First-principles data

Calculations on one Pb atom on free-standing monolayer 1H-NbS2 with two S vacancies, one in each face and as close as they can be with rev-vdW-DF2 (remark: not checked against measurements) yield a cross-layer diffusion barrier starting at the landing site of 2.47 eV.
With RPBE on r2SCAN+rVV10 geometries, we obtain for one Cd atom on an ideal, vacancy-free GaSe ML membrane (freestanding) (remark: not checked against measurements) a cross-layer diffusion barrier starting at the landing site of 2.48 eV.
Calculations on one Zr atom on free-standing monolayer 1T-PtS2 with one S vacancy in the upper face with rev-vdW-DF2 on r2SCAN+rVV10 geometries (remark: not checked against measurements; a trap on the path costs more to leave; from below, a trap on the path costs more to leave; assumes that the spin changes freely) yield an E_b(top→bottom) through the sheet, referenced to the landing site of 2.61 eV and a bottom-to-top penetration barrier (E_b) from the as-landed adsorbed state of 0.24 eV.
With r2SCAN+rVV10, we obtain for one Si guest atom on free-standing monolayer 1H-WS2 with a top-and-bottom pair of V_S (closest possible) (remark: r2SCAN+rVV10 missed the one such barrier measured; bonds of the sheet break open) a barrier height for translocation through the sheet starting from where it lands of 2.94 eV, an energy at the translocation transition state referenced to the gas-phase atom of -0.88 eV and an energy relative to an adatom on the pristine sheet, at the transition state for passing through of 0.45 eV.
With rev-vdW-DF2 on r2SCAN+rVV10 geometries, we obtain for single Ti atom on freestanding 1T-ZrS2 monolayer with two S vacancies at nearest sites on opposite faces (remark: not checked against measurements; the empty opening is metastable; assumes that the spin changes freely) a cross-layer diffusion barrier starting at the landing site of 1.34 eV.
Calculations on one F atom on free-standing graphene with a six-atom hole (one ring) with r2SCAN+rVV10 (remark: r2SCAN+rVV10 missed the one such barrier measured; the atom falls into the opening, which then holds it; leaving the opening costs more) yield a barrier height for translocation through the sheet starting from where it lands of 0.00 eV.
Calculations on one Si atom on free-standing graphene with a four-atom hole (one C and its three neighbours) with rev-vdW-DF2 on r2SCAN+rVV10 geometries (remark: r2SCAN+rVV10 missed the one such barrier measured; bonds of the sheet break open; only between two bound sites, not for getting free; leaving the opening costs more; partly strain, at r2SCAN+rVV10's lattice constant) yield a barrier height for translocation through the sheet starting from where it lands of 0.94 eV.